With DFT (PBEsol), we obtain for MoCu (Pmma) an E_form of 0.23 eV/atom.

With DFT (PBEsol), we obtain for CaPdAl2Ge (I4mm) a cell volume per atom of 18.7 Å3/atom.

Calculations on Ta5VCo10 (Immm) (ε_biax = +3% in the (001) plane, all other strains zero) with PET-OMat-S (machine-learned potential) yield a strain-induced change in total energy of 34.02 meV/atom and a mean in-plane normal stress in the tension-positive convention of 13.18 GPa.

Calculations on BaCuSi (P63/mmc) with DFT (PBEsol) yield a cell volume per atom of 24.2 Å3/atom.

Calculations on Hf2TiMo9 (Immm) with DFT (PBEsol) yield a cell volume per atom of 16.0 Å3/atom.

With r2SCAN meta-GGA, we obtain for PbCd2Se2Te (Immm) a cell volume per atom of 27.1 Å3/atom.

With HSE06 hybrid DFT, we obtain for XA-type Fe2CoSi ((001) plane strained biaxially by +3%) a calculated E_gap of 0.00 eV.

With r2SCAN meta-GGA, we obtain for Ca2MgPt4Ge3 (P-4m2) ((110) plane strained biaxially by -3%) (remark: doubtful) a strain-induced change in total energy of 1.195 meV/atom.

Calculations on Ba4SbBr5 (C2/m) with HSE06 hybrid DFT yield an E_form of -2.17 eV/atom.

With LDA+SOC, we obtain for L12 TiCo3 (Pm-3m) (+1.5% biaxial strain in the (110) plane) a net magnetic moment μ of 0.12 Bohr magnetons per atom.

Calculations on Fe3Ir2PdNi6 (Pmm2) with DFT (PBEsol) yield a cell volume per atom of 11.7 Å3/atom.

With SevenNet-0 (machine-learned potential), we obtain for WNi2Si2 (I4/mmm) (remark: without LO-TO splitting) an ω_max(Γ) of 526 cm⁻¹.